Calculated properties

- ordered TaPtSe$_{2.5}$Te$_{1.5}$ in P3m1: rVV10 volume 25 Å³ per atom
- Ti$_2$Ta$_5$ intermetallic in I4/mmm: DFT (r2SCAN) lattice constant a 3.314 Å, lattice constant c 22.77 Å, density 13.29 g/cm³, mean distance to the nearest neighbour 2.836 Å
- CoCuO4 in Cmmm, on the lattice of IrCuO4: hybrid DFT (HSE06) density of states within about 0.2 eV of the Fermi level 0.172 states/eV per atom, spin polarisation near the Fermi level -100 %, largest spin moment on one atom 0.968 μB
- calcium gallium telluride (CaGa$_2$Te$_4$) in Cccm: PET-OMat-S (machine-learned potential) shear modulus (Hill average) 12.87 GPa, Young's modulus (Hill average) 32.63 GPa, Poisson's ratio (Hill average) 0.267, longitudinal speed of sound in a polycrystal 2.826 km/s, transverse speed of sound in a polycrystal 1.593 km/s, elastic Debye temperature 165.8 K